CoIr3C (P4/mmm); GGA-PBE; density of electronic states g(E) within roughly 0.4 eV on either side of the Fermi level 1.163 states/eV per atom; spin polarisation near the Fermi level -24.78 %; largest local magnetic moment (spin contribution) 1.542 Bohr magnetons
hexagonal diamond Si (P63/mmc), (11-20) surface, 3.8 Å film, hydrogen-capped; GGA-PBEsol; electron affinity χ 2.7 eV
InAl3 (Pmmm); GGA-PBEsol; density of electronic states g(E) within roughly 0.2 eV on either side of the Fermi level 0.419 states/eV per atom
α-cristobalite SiO2(100) surface, film thickness 7.5 Å; MACE-MPA-0 (machine-learned potential); surface energy per unit area 0.5 J m⁻² [experiment: SiO2 (amorphous): mean surface energy 0.27 J/m² (surface enthalpy)]
AgAuSn(100) surface (I4mm), film thickness 9.2 Å; GGA-PBEsol (remark: doubtful); density of electronic states g(E) within roughly 0.2 eV on either side of the Fermi level 0.338 states/eV per atom
ordered In1.5Ga0.5O3 (R3), Cl-for-O substitution (Cl_O) (site 2 of 2), substitution level 1/24; SevenNet-0 (machine-learned potential); energy of substitution 2.7 eV
BaH2GeO4 (I-42d); LAK; calculated Eg 5.0 eV
Ru2IrCuAl4 (Pmmm), neutral Ir monovacancy (V_Ir), cell size N_atoms = 32; GGA-PBE; mean outward displacement of first-shell atoms from the defect site -0.103 Å; maximum atomic displacement in the host lattice 0.135 Å
GeSb2SeTe3, Pb-for-Sb substitution (Pb_Sb) (site 2 of 2) in a sheet, biaxially strained in plane by +1%, doped at 1 in 8; MACE-MPA-0 (machine-learned potential); energy of substitution -0.4 eV
Na2O (Fm-3m), neutral Na vacancy, 48-atom cell; rev-vdW-DF2; calculated max. energy gap near EF 2.105 eV; calculated E_LUMO − E_HOMO 0.000 eV
α-AgGaO2 (R-3m), (11-20) surface, 9.0 Å film; r²SCAN; ionization energy 5.4 eV
CrVO3 (R3c); GGA-PBEsol (remark: not the ground state); calculated Eg 0.0 eV
Ga2AlSb3(11-20) surface (P3m1), film thickness 4.3 Å; r²SCAN (remark: doubtful: it includes the strain energy of another functional's geometry); surface energy per unit area 0.5 J m⁻²
α-MoGe2(100) surface, film thickness 12.6 Å; PET-MAD-S 1.6 (machine-learned potential); surface energy per unit area 1.7 J m⁻²
orthorhombic PtSi (Pnma); PW91; density of electronic states g(E) within roughly 0.2 eV on either side of the Fermi level 0.224 states/eV per atom
Ti2AlN (P63/mmc), Ge substituting for Al, 1 in 8; GGA-PBEsol; energy of substitution -0.3 eV